Simulation summary

Ge1 O6 Pb2 Si1 [P2₁/m] by HSE06 → calculated minimum direct band gap 4.52 eV
NaLi2BeAlS4 [C2/m] by r2SCANh → formation energy -1.36 eV/atom
Cs1 Li1 Mn1 Te2 [I4̄m2] by r2SCAN+rVV10 → largest atomic magnetic moment 4.32 μB, spontaneous magnetization 0.00 T, energy advantage of parallel spin alignment over the best alternative arrangement -79 meV per magnetic atom
Na1 O3 Re1 [P1̄] by r2SCAN → bulk modulus 80 GPa